Simulation summary

We ran SCAN+rVV10 on Pd3Sn [P63/mmc] and found that its ΔE_f is -0.47 eV atom⁻¹.

When trigonal Y3PtCd2 [P-3m1, no. 164] is calculated with HSE06 (remark: doubtful: it includes the strain energy of another functional's geometry), the ΔE_f is -0.70 eV atom⁻¹.

We ran LDA on SnWSSe3 [Pm] (remark: doubtful: it includes the strain energy of another functional's geometry) and found that its ΔE_f is -0.34 eV atom⁻¹.

When Ir2CoPdSi2 [P3m1] is calculated with r2SCAN, the ΔE_f is -0.39 eV atom⁻¹.

We ran PET-OMat-S (machine-learned potential) on monoclinic Ti3Co2PtSi3 [Cm, no. 8] and found that its ΔE_f is -0.49 eV atom⁻¹.

When HfCoNiSi3 [R3m] is calculated with PBEsol, the ΔE_f is -0.57 eV atom⁻¹.

We ran PET-OMat-S (machine-learned potential) on orthorhombic Ta3W2Ru3 [Imm2, no. 44] and found that its ΔE_f is -0.02 eV atom⁻¹.

When HgGaCl4 [P-1] is calculated with SevenNet-0+D3(BJ) (machine-learned potential), the ΔE_f is -1.10 eV atom⁻¹.

We ran HSE06+D3(BJ) on C8H9N3O2S2 [P-1] and found that its ΔE_f is -0.17 eV atom⁻¹.

When tetragonal Ni4Cd3Al [I4/mmm, no. 139] is calculated with LDA, the ΔE_f is -0.11 eV atom⁻¹.

When orthorhombic Sr3Ga2SnGe [Imm2, no. 44] is calculated with r2SCAN, the ΔE_f is -0.70 eV atom⁻¹.

We ran PBEsol on V4Re3 [R-3m] and found that its ΔE_f is -0.36 eV atom⁻¹.

We ran PET-OMat-S (machine-learned potential) on NiPd3InBi [P3m1] and found that its ΔE_f is -0.19 eV atom⁻¹.

When a 2D slab of In2Sb2STe5 is calculated with r2SCAN (remark: doubtful: it includes the strain energy of another functional's geometry), the ΔE_f is -0.26 eV atom⁻¹.

When trigonal MgHgZnS3 [P3m1, no. 156] is calculated with PET-MAD-S 1.6+D3(BJ) (machine-learned potential), the ΔE_f is -0.99 eV atom⁻¹.

When CrVO4-type gallium phosphate [Cmcm, no. 63] is calculated with r2SCAN, the ΔE_f is -2.33 eV atom⁻¹. In the lab, GaPO4 (trigonal, P3121) shows a formation enthalpy of -2.441 eV/atom.

We ran MS0 on hexagonal Hf4MgN2O [P-6m2, no. 187] and found that its ΔE_f is -1.44 eV atom⁻¹.

When orthorhombic PuIn2 [Cmmm, no. 65] is calculated with PET-OMat-S (machine-learned potential) (remark: not the ground state), the ΔE_f is -0.27 eV atom⁻¹.

When monoclinic Ti2CN [C2/m, no. 12] is calculated with PET-OMAD-S (machine-learned potential), the ΔE_f is -1.50 eV atom⁻¹.

We ran HSE06 on CsRbNa2SeS [Amm2] and found that its ΔE_f is -1.17 eV atom⁻¹.

When orthorhombic Hf3Co2Ni2Si5 [Pmm2, no. 25] is calculated with SevenNet-l3i5 (machine-learned potential), the ΔE_f is -0.65 eV atom⁻¹.

We ran MACE-MPA-0 (machine-learned potential) on tetragonal Pb3Sn2Se5 [I4/mmm, no. 139] and found that its ΔE_f is -0.52 eV atom⁻¹.

We ran PET-OMat-S (machine-learned potential) on trigonal Cd2Mg4Se3Te3 [P3m1, no. 156] and found that its ΔE_f is -0.87 eV atom⁻¹.

We ran mBEEF on monoclinic MoSe2 (molybdenum diselenide) [C2/m, no. 12] (remark: doubtful: it includes the strain energy of another functional's geometry) and found that its ΔE_f is -0.49 eV atom⁻¹. Measurements on MoSe2 (P63/mmc) find a formation enthalpy of -234.4 kJ/mol, or -0.8098 eV/atom (298 K, fluorine combustion calorimetry).